DFT results

When rhombohedral ReW3 (#166) is calculated with revPBE, the mean density of states in a window of roughly ±0.2 eV centred on E_F is 0.705 states/eV per atom and the mean magnitude of the group velocity on the Fermi surface is 6.524 10⁵ m/s.
When LiRuGa2 (Fm-3m) is calculated with DFT-LDA, the mean density of states in a window of roughly ±0.2 eV centred on E_F is 0.428 states/eV per atom and the mean magnitude of the group velocity on the Fermi surface is 7.049 10⁵ m/s.
We ran DFT (PBE) on the (001) surface of orthorhombic nickel monoboride (#63) (5.9 Å thick) and found that its mean density of states in a window of roughly ±0.2 eV centred on E_F is 0.332 states/eV per atom.
When the (110) surface of tetragonal HfN2Ti (#123) (8.7 Å thick) is calculated with DFT-LDA, the mean density of states in a window of roughly ±0.2 eV centred on E_F is 0.445 states/eV per atom.
We ran DFT (PBE) on Pt (Fm-3m) and found that its mean density of states in a window of roughly ±0.2 eV centred on E_F is 1.875 states/eV per atom and its mean magnitude of the group velocity on the Fermi surface is 4.117 10⁵ m/s.
We ran WC on the (111) surface of cubic iron (#229) (12.7 Å thick) and found that its mean density of states in a window of roughly ±0.2 eV centred on E_F is 1.129 states/eV per atom, its spin polarization P close to the Fermi level is 28.29 % and its largest atomic spin magnetic moment is 2.493 μB.
When a (001)-cut slab of Fe2NiO3 (roughly 13 angstroms thick) is calculated with DFT (PBEsol), the mean density of states in a window of roughly ±0.2 eV centred on E_F is 0.729 states/eV per atom, the spin polarization P close to the Fermi level is -83.38 % and the largest atomic spin magnetic moment is 3.591 μB.
We ran revPBE on A15 tantalum and found that its mean density of states in a window of roughly ±0.2 eV centred on E_F is 0.945 states/eV per atom.
We ran DFT (PBE) on the (11-20) surface of trigonal AuPdSn2 (#164) (4.2 Å thick) and found that its mean density of states in a window of roughly ±0.2 eV centred on E_F is 0.401 states/eV per atom.
When a (001) film of HfVGe (about 7 Å thick (on the ordered crystal's own axes), with Ga for the outermost Ge) is calculated with MS2, the mean density of states in a window of roughly ±0.2 eV centred on E_F is 0.557 states/eV per atom.
When a (100)-cut slab of AlGa2Ta (around 8 angstroms thick, outermost aluminum swapped out for thallium) is calculated with optB86b-vdW, the mean density of states in a window of roughly ±0.2 eV centred on E_F is 0.575 states/eV per atom.
We ran optB88-vdW on monoclinic Ag2CuSn (#6) and found that its mean density of states in a window of roughly ±0.2 eV centred on E_F is 0.269 states/eV per atom.